With transition-state theory on optB88-vdW//r2SCAN+rVV10, we obtain for H2 adsorbed on a full inhibitor layer of 3-hexyne (bound by hexyne → C6H9* + ½ H2; 3.4 per nm²) on bare W(110) (1.48 nm² cell, gas at 10 Pa) (remark: r2SCAN+rVV10 missed its lab check on layers' densities and losses) a log10 of the equilibrium site occupancy (fraction of sites) by the intact molecule at 250 °C, neglecting reactions of -8.2. With transition-state theory on optB88-vdW//r2SCAN+rVV10, we obtain for aniline adsorbed on non-crystalline Si3N4 with 4.3 surface NH2 and 4.3 surface NH per square nanometer (A = 1.16 nm², P = 10 Pa) (remark: not checked against measurements; one patch of a glass that a learned potential made; the reference surface relaxed to a lower form; the slab has a lower form) a log10 of the equilibrium site occupancy (fraction of sites) by the intact molecule at 250 °C, neglecting reactions of -4.4. With transition-state theory on ωB97M-V//r2SCAN+rVV10, we obtain for tetrakis(dimethylamido)zirconium adsorbed on a full inhibitor layer of (dimethylamino)trimethylsilane (bound by SiMe3(NMe2) + H* → SiC3H9* + C2H7N; 2.8 per nm²) on a-SiO2 (4.1 OH/nm²) (A = 1.45 nm², P = 10 Pa) (remark: not checked against measurements; one patch of a glass that a learned potential made; the slab has a lower form; with estimated vibrations) a log10 of the equilibrium site occupancy (fraction of sites) by the intact molecule at 250 °C, neglecting reactions of -7.4. Calculations on bis(cyclopentadienyl)dimethylhafnium adsorbed on a full inhibitor layer of butanethiol (bound by BuSH + OH* → C4H9S* + H2O; 3.3 per nm²) on amorphous HfO2 with 6.7 OH per nm² (1.19 nm² cell, gas at 10 Pa) with transition-state theory on optB88-vdW//r2SCAN+rVV10 (remark: not checked against measurements; one patch of a glass that a learned potential made; with estimated vibrations) yield a log10 of the equilibrium site occupancy (fraction of sites) by the intact molecule at 250 °C, neglecting reactions of -5.8. Calculations on HfCl4 adsorbed on a full inhibitor layer of (dimethylamino)trimethylsilane (bound by SiMe3(NMe2) → SiC4H12N* + CH3*; 0.9 per nm²) on pristine amorphous Al2O3 (A = 1.11 nm², P = 10 Pa) with transition-state theory on ωB97M-V//r2SCAN+rVV10 (remark: not checked against measurements; one patch of a glass that a learned potential made; with estimated vibrations) yield a log10 of the equilibrium site occupancy (fraction of sites) by the intact molecule at 250 °C, neglecting reactions of 0.0. With transition-state theory on rev-vdW-DF2//r2SCAN+rVV10, we obtain for phenol adsorbed on clean (0001) surface of ruthenium (A = 1.01 nm², P = 10 Pa) (remark: this method missed its lab check on desorption) a log10 of the equilibrium site occupancy (fraction of sites) by the intact molecule at 250 °C, neglecting reactions of 0.0. Calculations on methoxo(methyl)bis(methylcyclopentadienyl)hafnium adsorbed on a full inhibitor layer of butylphosphonic acid (bound by BuPO3H2 → PC4H10O3* + ½ H2; 5.4 per nm²) on bare Cu(111) (1.48 nm² cell, gas at 10 Pa) with transition-state theory on rev-vdW-DF2//r2SCAN+rVV10 (remark: not checked against measurements; with estimated vibrations) yield a log10 of the equilibrium site occupancy (fraction of sites) by the intact molecule at 250 °C, neglecting reactions of -11.0. Calculations on (2,4-dimethylpentadienyl)(ethylcyclopentadienyl)ruthenium adsorbed on a full inhibitor layer of 3-hexyne (bound by hexyne → C6H9* + ½ H2; 2.8 per nm²) on pristine TiN(100) (A = 1.78 nm², P = 10 Pa) with transition-state theory on optB88-vdW//r2SCAN+rVV10 (remark: not checked against measurements; with estimated vibrations) yield a log10 of the equilibrium site occupancy (fraction of sites) by the intact molecule at 250 °C, neglecting reactions of -5.8. With transition-state theory on r2SCAN+rVV10, we obtain for MoCl5 adsorbed on a full inhibitor layer of N,N-dimethylaniline (bound by PhNMe2 → C8H10N* + ½ H2; 2.0 per nm²) on clean (110) surface of molybdenum (A = 1.54 nm², P = 10 Pa) (remark: not checked against measurements; with estimated vibrations) a log10 of the equilibrium site occupancy (fraction of sites) by the intact molecule at 400 °C, neglecting reactions of 0.0.